Computed values

1. La2Rh3ZnGe4 (P-4m2): r²SCAN near-Fermi-level density of states (DOS, window half-width ≈ 0.4 eV) 0.585 states/eV per atom
2. Ba2PrSbO6 (#148): MGGAC maximum local spin moment 1.845 Bohr magnetons
3. AcTlSe2(11-20) surface (#166), 4.5 Å thick film: r²SCAN electron affinity χ 2.2 eV
4. AuInCr4S8 (#216), neutral Au on the Cr site (AuCr), calculated in a cell of 28 atoms: r²SCAN (remark: doubtful: the moment doesn't fit the electron count, so bands are partly filled on this k-mesh) total spin moment ms of the cell 19.12 Bohr magnetons, maximum local spin moment 2.904 Bohr magnetons
5. YCu4(001) surface (#139), 8.9 Å thick film: PBEsol surface energy γ 1.3 J m-2
6. AuSn3 (#5), neutral Sn vacancy (VSn) (14-fold site), supercell of 32 atoms, under tin-rich conditions: HSE06 (remark: doubtful: it includes the strain energy of another functional's geometry) defect formation enthalpy ΔHf 0.2 eV
7. TiV3(001) surface (#63), 4.2 Å thick film: MVS work function φ 3.8 eV
8. Co2PtTe6(11-20) surface (#162), 13.4 Å thick film: PBEsol surface energy γ 0.8 J m-2
9. Hf2CSb(11-20) surface (#194), 5.1 Å thick film: PBEsol near-Fermi-level density of states (DOS, window half-width ≈ 0.2 eV) 0.574 states/eV per atom
10. CoPd2Ni5 (#160): EAM (force field) C44 52.39 GPa, Poisson's ratio (Voigt–Reuss–Hill average) 0.331
11. Ti4CO(110) surface (#109), 9.9 Å thick film: PBEsol surface energy γ 2.9 J m-2
12. HfNi2Si2(100) surface (#139), 5.6 Å thick film: r²SCAN average nearest-neighbor distance 2.324 Å, film thickness (nucleus to nucleus) 4.164 Å, min. internuclear distance 2.179 Å
13. Cs2BaCd2Se4 (C2/m), (010) surface, 8.9 Å film: r²SCAN calculated bandgap energy 1.5 eV
14. Ag6ZnGa (#123), neutral Zn vacancy (VZn), calculated in a cell of 32 atoms: PBEsol near-Fermi-level density of states (DOS, window half-width ≈ 0.4 eV) 0.298 states/eV per atom
15. Ba2ScO4 (I4/mmm), (100) surface, 6.2 Å film: HSE03 calculated bandgap energy 0.0 eV
16. Hg2ZnSTe2(100) surface (#119), 8.7 Å thick film: PBEsol electron affinity χ 4.4 eV
17. MnP-type zirconium monotelluride: vdW-DF-cx near-Fermi-level density of states (DOS, window half-width ≈ 0.4 eV) 0.484 states/eV per atom
18. La2RuSi(11-20) surface (#160), 10.4 Å thick film: r2SCAN+SOC work function φ 3.0 eV
19. Ru5Si3 (#193), neutral Si on the Ru site (SiRu) (14-fold site), calculated in a cell of 32 atoms: r²SCAN mean radial displacement of the defect's first coordination shell (positive outward) -0.024 Å, greatest distance moved by any host atom 0.405 Å
20. FrCsMn2Br6 (#187): PBEsol (remark: not the ground state) local orbital moment on the most magnetic species 0.012 Bohr magnetons, mixing energy relative to FrMnBr3 and CsMnBr3 in the P63/mmc structure 0.199 meV/atom, Poisson's ratio (Voigt–Reuss–Hill average) 0.310, polycrystalline longitudinal sound velocity 2.207 km s⁻¹, vt (polycrystal) 1.158 km s⁻¹, Debye temperature (elastic) 121.7 K
21. NaSrAs (F-43m), (110) surface, 10.1 Å film: SOGGA valence band maximum below the vacuum level 3.5 eV
22. K2AgAuC4 (Pmmm): PBEsol calculated bandgap energy 2.0 eV
23. zinc metasilicate (ZnSiO3) (#72): HSE06 lattice parameter a 9.396 Å, b 10.91 Å, lattice parameter c 5.470 Å
24. ordered In0.75Ga0.25Sb (#8), S-for-Sb substitution (SSb) (site 6 of 8), substitution level 1/24: HSE06 calculated occupied-unoccupied gap 0.000 eV